TlYbF3 [Pm-3m, No. 221]
functional: r2SCAN+rVV10
volume: 16 Å³ per atom

PtNiGeSi [P4mm]
functional: PBEsol
volume: 14 Å³ per atom

UIrSn2 [Immm, No. 71]
functional: LDA
volume: 22 Å³ per atom

CoPd2IrGe8 [C2, No. 5], pressurized to 9 GPa
functional: PET-OMAD-S (machine-learned potential)
volume: 15 Å³ per atom

CoMn7B4 [Amm2]
functional: PET-OMat-S (machine-learned potential)
volume: 9 Å³ per atom

Bi5As4Te [Immm, No. 71]
functional: PBEsol
volume: 28 Å³ per atom

Ca2LuAu7P3 [I-4m2]
functional: SG4
volume: 19 Å³ per atom

AgBC4N4 [P-43m]
functional: HSE06
volume: 19 Å³ per atom

Ta5Ni [P4/mmm, No. 123]
functional: EAM (force field)
volume: 17 Å³ per atom

NaLi2AgI4 [I-42m]
functional: PET-MAD-S 1.6+D3(BJ) (machine-learned potential)
volume: 35 Å³ per atom

Ba2LuWO6 [P4/mmm, No. 123]
functional: PBEsol
volume: 14 Å³ per atom

Fe13Ge3 [Pm-3m, No. 221], -0.75% [110] uniaxial strain
functional: PBEsol
volume: 11 Å³ per atom

Y3Co7Au2 [R-3m, No. 166]
functional: HSE06
remark: doubtful
volume: 17 Å³ per atom

WV3O8 [Cmmm], -2% biaxial strain in the (001) plane
functional: PET-OMat-S (machine-learned potential)
volume: 11 Å³ per atom

SrNiPt3S5O3 [Cm]
functional: PET-OMat-S (machine-learned potential)
volume: 21 Å³ per atom

Nb7Si [I4/mmm, No. 139]
functional: r2SCAN
volume: 17 Å³ per atom